DFT results

crystal; symmetry; method; calculated band gap [eV]
Li2PtSn; F-43m; r2SCAN meta-GGA; 0.0